Calculated properties

ScCuOS (R3̄m) / optB88-vdW / calculated VBM–CBM gap: 1.13 eV
SrAgGaN (P4/nmm), on the lattice of SrCuGaN / SCAN / calculated VBM–CBM gap: 0.00 eV
K₂Cd₂SnTe₄ (C2/m) / mTASK / calculated VBM–CBM gap: 1.54 eV
Zr₄Sc₂C₃ (C2/m) / WC / calculated VBM–CBM gap: 0.00 eV
MgZnC4N4S4 (I-4) / r²SCAN0 / calculated VBM–CBM gap: 6.30 eV
Zr₃Co₄Ge₄ (Immm), (001) plane strained biaxially by -2.4%, remaining dimensions unchanged / r2SCAN / calculated VBM–CBM gap: 0.00 eV
SrCuGe (I4₁md) / HSE06 / calculated VBM–CBM gap: 0.00 eV
TaAu (Pmma) / r2SCAN / calculated VBM–CBM gap: 0.00 eV
GaAsO₄ (Cmmm) / BLYP / calculated VBM–CBM gap: 1.00 eV
CsPdO₆Br (P312) / HSE06 / calculated VBM–CBM gap: 3.31 eV
InAl₂B₂N₅ (Imm2) / HSE06 / calculated VBM–CBM gap: 3.36 eV
Ca2CdIBr5 (Cm), -1.2% uniaxial strain along [010] / r²SCAN+D3(BJ) / calculated VBM–CBM gap: 3.22 eV
HgZnCdSe₃ (Cc) / r²SCAN+SOC / calculated VBM–CBM gap: 0.49 eV
GaAl₂BN₄ (I4̄), (001) biaxial strain, ε = -1% / HSE06 / calculated VBM–CBM gap: 4.39 eV
MgCd₂HgO₄ (R3m) / PBE0+SOC / calculated VBM–CBM gap: 1.42 eV
Hf₃S₂SeTe₃ (R3), (0001) plane strained biaxially by -3%, remaining dimensions unchanged / r²SCAN+D3(BJ) / calculated VBM–CBM gap: 0.00 eV